RbNaGeO3 (Pna21)
functional: DFT (r2SCAN)
me* along c: 0.42 mₑ
me*[100]: 0.43 mₑ
b-axis electron effective mass: 0.44 mₑ

BaUCl6 (R-3)
functional: r2SCAN+U
effective mass of conduction electrons within the a–b plane: 34 mₑ
me* along c: 44 mₑ

monoclinic ordered AgTe0.5S1.5 (Cc, monoclinic)
functional: DFT (r2SCAN)
b-axis electron effective mass: 0.52 mₑ
CB effective mass me* at 14° from the a* direction: 0.56 mₑ
electron mass 14° off the c-axis: 1.1 mₑ

rhombohedral K4NdAc3S8 (R-3m, rhombohedral)
functional: r2SCAN+rVV10
effective mass of conduction electrons within the a–b plane: 0.64 mₑ
me* along c: 0.79 mₑ

orthorhombic Tb2SnS5 (Pbam, orthorhombic)
functional: DFT (r2SCAN)
me* along c: 0.19 mₑ
b-axis electron effective mass: 0.23 mₑ
me*[100]: 0.51 mₑ

monoclinic Tl6Se2S (C2/m, monoclinic)
functional: r2SCAN+rVV10
me* along c: 0.17 mₑ
b-axis electron effective mass: 0.40 mₑ
electron effective mass m* parallel to the reciprocal axis a*: 0.73 mₑ

NaLi2IrCl6 (R3)
functional: DFT (r2SCAN)
effective mass of conduction electrons within the a–b plane: 6.1 mₑ
me* along c: 4.0 mₑ

Ca2SiS4 (Pnma)
functional: DFT (r2SCAN)
b-axis electron effective mass: 0.71 mₑ
me* along c: 0.75 mₑ
me*[100]: 11 mₑ